DFT results

Crystal; System; Functional; Remark; Result
N_O near the a-HfO2/a-InGaZn4O7 interface; 0.7 Å deep in the a-HfO2 layer measured from interface 2, bonded to 3 Hf; HISS; "one site in one model; the defect moves or rebonds away from this site; not converged with the cell's size; its depth differs with its charge; the same calculation in HSE06 missed its lab check"; transition level above valence band of amorphous InGaZn4O7 (+4/-1) 2.82 eV
near-interfacial C_i defect in an a-Al2O3/a-InGaZn4O7 stack; 1.3 Å into the amorphous Al2O3 from interface 2, bonded to 2 O + 1 Zn at charge +2, bonded to 1 Al + 1 In + 2 O at charge 0; r2SCAN; "one site in one model; one charge is only metastable; includes a wider rearrangement of the stack; not converged with the cell's size; the same calculation in HSE06 missed its lab check"; transition level above valence band of amorphous InGaZn4O7 (+1/0) 1.67 eV